Computed values

Crystal  Symmetry  System  Functional  Remark  Energy released on relaxing charge state 0 from the equilibrium geometry of charge state -1 to its own [eV]  Huang–Rhys factor S for relaxation in charge state 0 from the geometry of charge state -1  ħω_eff, charge state q = 0, along the 0/-1 configuration coordinate [meV]  Energy released on relaxing charge state -1 from the equilibrium geometry of charge state 0 to its own [eV]  Huang–Rhys factor S for relaxation in charge state -1 from the geometry of charge state 0  ħω_eff, charge state q = -1, along the 0/-1 configuration coordinate [meV]
monoclinic hafnium oxide  P21/c, monoclinic  Ba–vacancy defect pair (Ba_{Hf}–V_{O}), 3-coordinate O site, mean O–Hf bond length 2.08 Å, spin-only moments 0 μB (charge 0) and 1 μB (charge -1)  DD-r2SCAN  such values missed their lab check  1.36  52  22  1.41  48  25
θ-alumina  C2/m, monoclinic  H interstitial, total magnetic moment 1 μB for q = 0 and 0 μB for q = -1  DD-r2SCAN  one charge is never the lowest (negative U); such values missed their lab check  2.35  29  77  2.97  32  90